## In₅P₃Sb₂ [C2, No. 5], neutral Sb antisite on the P site (SbP) (site 1 of 2), 30-atom supercell, referenced to the pure elements
DFT-PBEsol results
ΔE_f: 0.4 eV

## CsSnSbBr₆ [P312, No. 149], (11-20) surface, film thickness 7.4 Å
PET-OMAD-S (machine-learned potential) results
surface energy σ: 0.1 J m⁻²

## In₈P₇As [Pmmm, No. 47], neutral Li interstitial defect (Liᵢ), supercell size: 32 atoms
r²SCAN+D3(BJ) results
mean density of states in a window of roughly ±0.4 eV centred on E_F: 0.387 states/eV per atom

## MgRh₂Si [P4/mmm, No. 123], In incorporated on the Mg sublattice (InMg), 1/8 substitution
DFT (r2SCAN) results
unit cell dimension a: 2.907 Å
cell parameter along the c axis: 6.556 Å
doped-site bond distance d_avg, averaged over the 14 nearest neighbours: 2.924 Å
ΔV/V (per-atom volumes): 1.576 %

## GeGa4Se7 [Pc]
hybrid DFT (HSE06) results
computed largest spacing between adjacent energy levels near the Fermi level: 2.486 eV
computed energy of the lowest unoccupied state relative to the highest occupied state: 2.486 eV

## Ti₂NbIn [Fm-3m, No. 225], (110) surface, film thickness 11.6 Å
hybrid DFT (HSE06) results
mean density of states in a window of roughly ±0.2 eV centred on E_F: 0.710 states/eV per atom

## ZrTiSe₄ [P2/m, No. 10], Nb incorporated on the Zr sublattice (NbZr), 1/4 substitution
r²SCAN+D3(BJ)-ATM results
ΔE_sub: 2.0 eV

## L21 TiCu₂Al, Hg incorporated on the Al sublattice (HgAl), 1/8 substitution
hybrid DFT (HSE06) results
mean density of states in a window of roughly ±0.4 eV centred on E_F: 0.285 states/eV per atom

## SrCaAg [C2/m], (110) surface, 8.1 Å film
DFT (LDA) results
computed band gap: 0.0 eV

## Pd₂Zn₃Al₂ [C2/m, No. 12], (100) surface, film thickness 8.7 Å
DFT-PBEsol results
work function: 4.6 eV

## AgTlS₂ [C2/m, No. 12]
PET-MAD-S 1.6 (machine-learned potential) results
bulk modulus B_0: 68 GPa

## LaCrOSe₂ [C2/m, No. 12], (010) surface, film thickness 7.7 Å
DFT (r2SCAN) results
magnetic moment: 0.7 μ_B/atom